Computed values

With r²SCAN+U+rVV10, we obtain for NiFeCl₆ (C2/m, no. 12) a hole mass 9° off [101] of 0.63 m_e, a hole effective mass along the b axis of 1.5 m_e and a hole mass 10° off [101̄] of 15 m_e.